{"compound": "Hf2CN", "space_group": "R-3m", "method": "r2SCAN meta-GGA", "a-axis length [Å]": 3.233, "c lattice constant [Å]": 15.87}
{"compound": "SnGeSi2O8", "space_group": "Cmm2", "system": "In substituting for Si (site 1 of 2), 1 in 4", "method": "DFT (PBEsol)", "remark": "doubtful", "total spin moment m_s of the cell [μB]": 0.241, "largest on-site spin moment [μB]": 0.033}
{"compound": "MoSSe", "space_group": "P-3m1", "system": "substitutional Br impurity at the S site (BrS), 1 of 8 replaced", "method": "PBE+rVV10L", "remark": "doubtful", "total spin moment m_s of the cell [μB]": 0.000, "largest on-site spin moment [μB]": 0.000}
{"compound": "NbWS4", "space_group": "P-6m2", "system": "substitutional Fe impurity at the Nb site (FeNb), 1 of 4 replaced", "method": "PBE+D3(BJ)", "remark": "doubtful", "D(E) averaged from about 0.4 eV below to about 0.4 eV above E_F [states/eV per atom]": 0.148}
{"compound": "(11-20)-oriented PbCdS2 surface", "space_group": "R-3m", "system": "thickness t = 8.0 Å", "method": "PBE+D3", "IP [eV]": 4.7}
{"compound": "thiospinel Co3S4", "method": "r²SCAN+rVV10", "D(E) averaged from about 0.4 eV below to about 0.4 eV above E_F [states/eV per atom]": 0.631}
{"compound": "(110)-oriented face-centered cubic Cu surface", "system": "thickness t = 9.0 Å", "method": "PBE+D3", "calculated bandgap [eV]": 0.0, "expt.": "bulk Cu (Fm-3m): band gap = 0 eV (a metal, no gap)"}
{"compound": "SrCaSn2O6", "space_group": "Fm-3m", "method": "rigid-ion Morse (force field)", "volume [Å3/atom]": 13}
{"compound": "Ti3Ta2Ru5", "space_group": "P2/m", "method": "DFT (PBEsol)", "D(E) averaged from about 0.4 eV below to about 0.4 eV above E_F [states/eV per atom]": 0.895}
{"compound": "W2Mo2Te5SSe2", "space_group": "Cm", "system": "neutral missing Te atom (VTe) (site 5 of 5), 24-atom supercell", "method": "PBEsol0", "calculated largest energy gap near the Fermi level [eV]": 1.393, "calculated highest occupied to lowest unoccupied eigenvalue gap [eV]": 1.393}
{"compound": "orthorhombic NiGe", "space_group": "Pnma", "system": "(100) surface, 8.0 Å film", "method": "DFT (PBEsol)", "surface energy per unit area [J/m^2]": 2.0}
{"compound": "CsReN2F2", "space_group": "C2/c", "system": "(001) surface, 12.2 Å film", "method": "DFT (PBEsol)", "surface energy per unit area [J/m^2]": 0.1}